rhombohedral ZrBa4O6 [R-3c] | r²SCAN | lattice thermal conductivity in its best direction at 300 K by the Boltzmann equation in r2SCAN 2.67 W/(m K)
B1 BaTe | r²SCAN | lattice thermal conductivity in its best direction at 300 K by the Boltzmann equation in r2SCAN 8.32 W/(m K) | share of the lattice thermal conductivity in r2SCAN at 300 K that is left in grains of 50 nm 54.4 %
Cu2ZnGeSe2S2 [Pmn21] | r²SCAN | lattice thermal conductivity in its best direction at 300 K by the Boltzmann equation in r2SCAN 6.61 W/(m K)
monoclinic SnGa4O8 [C2/m] | r²SCAN | lattice thermal conductivity in its best direction at 300 K by the Boltzmann equation in r2SCAN 20.33 W/(m K) | rise in the lattice thermal conductivity in r2SCAN at 300 K with one isotope of each element 1.42 %
LiMgAlH6 [P321] | r2SCAN+rVV10 | lattice thermal conductivity in its best direction at 300 K by the Boltzmann equation in r2SCAN 12.43 W/(m K)
chalcopyrite CuAlS2 [I-42d] | r²SCAN | lattice thermal conductivity in its best direction at 300 K by the Boltzmann equation in r2SCAN 7.12 W/(m K)
tetragonal BeCu2SiTe4 [I-4], temperature: 300 | r2SCAN+rVV10 | lattice thermal conductivity in its best direction at 300 K by the Boltzmann equation in r2SCAN 12.79 W/(m K) | mean lattice thermal conductivity with one isotope of each element at 300 K by the Boltzmann equation in r2SCAN 13.04 W/(m K) | share of the heat-carrying phonons' scattering that is by four-phonon collisions at 300 K by the Boltzmann equation in r2SCAN 13.0 % | free path beyond which half of the heat is carried at 300 K by the Boltzmann equation in r2SCAN 178.5 nm | lattice thermal conductivity along a at 300 K by the Boltzmann equation in r2SCAN 12.79 W/(m K) | lattice thermal conductivity along b at 300 K by the Boltzmann equation in r2SCAN 12.79 W/(m K)
Sr2AsCl [R-3m] | r2SCAN+rVV10 | lattice thermal conductivity in its best direction at 300 K by the Boltzmann equation in r2SCAN 2.08 W/(m K)
orthorhombic CuLaSrS3 [Pnma] | r²SCAN | lattice thermal conductivity in its best direction at 300 K by the Boltzmann equation in r2SCAN 2.78 W/(m K)
CuAlTeSe [Cc] | r²SCAN | lattice thermal conductivity in its best direction at 300 K by the Boltzmann equation in r2SCAN 7.22 W/(m K)
orthorhombic Al2ZnGeN4 [Pmn2_1], temperature: 300 | r²SCAN | lattice thermal conductivity in its best direction at 300 K by the Boltzmann equation in r2SCAN 75.19 W/(m K) | mean lattice thermal conductivity with one isotope of each element at 300 K by the Boltzmann equation in r2SCAN 75.51 W/(m K) | share of the heat-carrying phonons' scattering that is by four-phonon collisions at 300 K by the Boltzmann equation in r2SCAN 2.6 % | free path beyond which half of the heat is carried at 300 K by the Boltzmann equation in r2SCAN 586.8 nm | lattice thermal conductivity along a at 300 K by the Boltzmann equation in r2SCAN 74.69 W/(m K) | lattice thermal conductivity along b at 300 K by the Boltzmann equation in r2SCAN 62.17 W/(m K)
monoclinic PdCuRbSe5 [P2_1/m] | r²SCAN | lattice thermal conductivity in its best direction at 300 K by the Boltzmann equation in r2SCAN 1.31 W/(m K)
hexagonal AgBaP [P6_3/mmc] | r2SCAN+rVV10 | lattice thermal conductivity in its best direction at 300 K by the Boltzmann equation in r2SCAN 4.35 W/(m K)
ZnIn2SnP4 [I-42m] | r2SCAN+rVV10 | lattice thermal conductivity in its best direction at 300 K by the Boltzmann equation in r2SCAN 39.81 W/(m K)
tetragonal AlMg2AgTe4 [I-42m] | r²SCAN | lattice thermal conductivity in its best direction at 300 K by the Boltzmann equation in r2SCAN 2.97 W/(m K)
monoclinic SiSe2 [P2_1/c] | r2SCAN+rVV10 | lattice thermal conductivity in its best direction at 300 K by the Boltzmann equation in r2SCAN 1.73 W/(m K)
tetragonal MnCd3Te4 [I-42m], temperature: 300 | r²SCAN (remark: without scattering by spins) | lattice thermal conductivity in its best direction at 300 K by the Boltzmann equation in r2SCAN 4.99 W/(m K) | mean lattice thermal conductivity with one isotope of each element at 300 K by the Boltzmann equation in r2SCAN 4.96 W/(m K) | lattice thermal conductivity along a at 300 K by the Boltzmann equation in r2SCAN 4.99 W/(m K) | lattice thermal conductivity along b at 300 K by the Boltzmann equation in r2SCAN 4.99 W/(m K) | lattice thermal conductivity along c at 300 K by the Boltzmann equation in r2SCAN 4.74 W/(m K)
monoclinic Ba2GeP2 [P2_1/c] | r2SCAN+rVV10 | lattice thermal conductivity in its best direction at 300 K by the Boltzmann equation in r2SCAN 2.41 W/(m K)
tetragonal AgBTe2 [I-42d] | r²SCAN | lattice thermal conductivity in its best direction at 300 K by the Boltzmann equation in r2SCAN 1.54 W/(m K)
rhombohedral Mg4Se3S [R3m] | r2SCAN+rVV10 | lattice thermal conductivity in its best direction at 300 K by the Boltzmann equation in r2SCAN 18.17 W/(m K)
tetragonal GaHg2AgTe4 [I-42m] | r2SCAN+rVV10 | lattice thermal conductivity in its best direction at 300 K by the Boltzmann equation in r2SCAN 0.59 W/(m K)
SrPdTeO6 [P312] | r2SCAN+rVV10 | lattice thermal conductivity in its best direction at 300 K by the Boltzmann equation in r2SCAN 12.34 W/(m K)
rhombohedral Cd2TeS [R3m] | r2SCAN+rVV10 | lattice thermal conductivity in its best direction at 300 K by the Boltzmann equation in r2SCAN 3.71 W/(m K)
KWSbO6 [Ima2] | r²SCAN | lattice thermal conductivity in its best direction at 300 K by the Boltzmann equation in r2SCAN 2.67 W/(m K)
Mg2CdZn2Te5 [C2], temperature: 300 | r2SCAN+rVV10 | lattice thermal conductivity in its best direction at 300 K by the Boltzmann equation in r2SCAN 6.61 W/(m K) | mean lattice thermal conductivity with one isotope of each element at 300 K by the Boltzmann equation in r2SCAN 6.48 W/(m K) | share of the heat-carrying phonons' scattering that is by four-phonon collisions at 300 K by the Boltzmann equation in r2SCAN 17.3 % | free path beyond which half of the heat is carried at 300 K by the Boltzmann equation in r2SCAN 246.6 nm | lattice thermal conductivity along a at 300 K by the Boltzmann equation in r2SCAN 6.49 W/(m K) | lattice thermal conductivity along b at 300 K by the Boltzmann equation in r2SCAN 6.08 W/(m K)
monoclinic In2Se3 [Cc], temperature: 300 | r2SCAN+rVV10 | lattice thermal conductivity in its best direction at 300 K by the Boltzmann equation in r2SCAN 2.63 W/(m K) | mean lattice thermal conductivity with one isotope of each element at 300 K by the Boltzmann equation in r2SCAN 2.16 W/(m K) | share of the heat-carrying phonons' scattering that is by four-phonon collisions at 300 K by the Boltzmann equation in r2SCAN 17.8 % | free path beyond which half of the heat is carried at 300 K by the Boltzmann equation in r2SCAN 41.4 nm | lattice thermal conductivity along a at 300 K by the Boltzmann equation in r2SCAN 2.36 W/(m K) | lattice thermal conductivity along b at 300 K by the Boltzmann equation in r2SCAN 1.64 W/(m K) [measured: In2Se3 (β, R-3m): thermal conductivity 4 W/(m K) (in the basal plane, 5 nm thick layer, micro-Raman with FEA)]
triclinic In3CuSe5 [P1] | r²SCAN | lattice thermal conductivity in its best direction at 300 K by the Boltzmann equation in r2SCAN 3.46 W/(m K)
Bi3AsS3 [R3m], temperature: 300 | r2SCAN+rVV10 (remark: without scattering by electrons) | lattice thermal conductivity in its best direction at 300 K by the Boltzmann equation in r2SCAN 3.92 W/(m K) | mean lattice thermal conductivity with one isotope of each element at 300 K by the Boltzmann equation in r2SCAN 2.83 W/(m K) | lattice thermal conductivity along a at 300 K by the Boltzmann equation in r2SCAN 3.92 W/(m K) | lattice thermal conductivity along b at 300 K by the Boltzmann equation in r2SCAN 3.92 W/(m K) | lattice thermal conductivity along c at 300 K by the Boltzmann equation in r2SCAN 0.66 W/(m K)
monoclinic W2SnO8 [P2/c] | r²SCAN | lattice thermal conductivity in its best direction at 300 K by the Boltzmann equation in r2SCAN 10.96 W/(m K)
hexagonal CaSrP2 [P-62m], temperature: 300, grain: 20 | r²SCAN | lattice thermal conductivity in its best direction at 300 K by the Boltzmann equation in r2SCAN 3.72 W/(m K) | mean lattice thermal conductivity with one isotope of each element at 300 K by the Boltzmann equation in r2SCAN 3.61 W/(m K) | share of the heat-carrying phonons' scattering that is by four-phonon collisions at 300 K by the Boltzmann equation in r2SCAN 5.0 % | free path beyond which half of the heat is carried at 300 K by the Boltzmann equation in r2SCAN 32.3 nm | lattice thermal conductivity along a at 300 K by the Boltzmann equation in r2SCAN 3.53 W/(m K) | lattice thermal conductivity along b at 300 K by the Boltzmann equation in r2SCAN 3.53 W/(m K)
orthorhombic ZnMgO2 [Pna2_1], temperature: 300 | r²SCAN | lattice thermal conductivity in its best direction at 300 K by the Boltzmann equation in r2SCAN 27.99 W/(m K) | mean lattice thermal conductivity with one isotope of each element at 300 K by the Boltzmann equation in r2SCAN 26.99 W/(m K) | share of the heat-carrying phonons' scattering that is by four-phonon collisions at 300 K by the Boltzmann equation in r2SCAN 5.6 % | free path beyond which half of the heat is carried at 300 K by the Boltzmann equation in r2SCAN 159.4 nm | lattice thermal conductivity along a at 300 K by the Boltzmann equation in r2SCAN 24.29 W/(m K) | lattice thermal conductivity along b at 300 K by the Boltzmann equation in r2SCAN 24.40 W/(m K)
orthorhombic ZnMg2S3 [Cmc2_1], temperature: 300 | r2SCAN+rVV10 | lattice thermal conductivity in its best direction at 300 K by the Boltzmann equation in r2SCAN 15.56 W/(m K) | mean lattice thermal conductivity with one isotope of each element at 300 K by the Boltzmann equation in r2SCAN 14.64 W/(m K) | share of the heat-carrying phonons' scattering that is by four-phonon collisions at 300 K by the Boltzmann equation in r2SCAN 10.0 % | free path beyond which half of the heat is carried at 300 K by the Boltzmann equation in r2SCAN 97.1 nm | lattice thermal conductivity along a at 300 K by the Boltzmann equation in r2SCAN 12.91 W/(m K) | lattice thermal conductivity along b at 300 K by the Boltzmann equation in r2SCAN 13.69 W/(m K)